{"compound": "NaAgIn2Se4", "space_group": "R-3m", "system": "temperature: 600, bands: hse06, carriers: holes, doping: 19", "method": "phonons at Γ and the response to a field (r2SCAN+rVV10)", "static relative permittivity supplied to AMSET": 20.7, "effective PO phonon energy ħω_PO [meV]": 24}
{"compound": "BAs(100) surface", "space_group": "P4_2/mnm", "method": "DFT-r2SCAN", "ionization potential (IP) [eV]": 4.91}
{"compound": "BiTeF", "space_group": "P4/nmm", "system": "wavelength: 193", "method": "DFT-HSE06", "n(193 nm, HSE06)": 1.11, "HSE06 birefringence at 193 nm": 0.528}
{"compound": "OsIrAlSi3", "space_group": "Aea2", "system": "temperature: 300, carriers: holes, doping: 19", "method": "DFT-r2SCAN", "second-best-axis μ_p at room temperature computed with AMSET [cm² V⁻¹ s⁻¹]": 500, "fraction of hole scattering due to polar phonons in the pure crystal at room temperature [%]": 98, "hole POP scattering rate at room temperature (undoped crystal) [per ps]": 12.7, "hole mobility at p = 10¹⁹ cm⁻³ and 300 K (AMSET) [cm² V⁻¹ s⁻¹]": 326, "σ (p = 10¹⁹ cm⁻³, 300 K, AMSET) [S/cm]": 522, "peak thermoelectric power factor (PF) for holes along the most favorable axis calculated with AMSET at room temperature [μW/(cm K²)]": 81.3}